Computed values

r2SCAN predicts that substitutional W on the Ta site (site 1 of 3) in a sheet of Ta5S8 (substituted fraction x = 1/10) has a WF of 5.9 eV.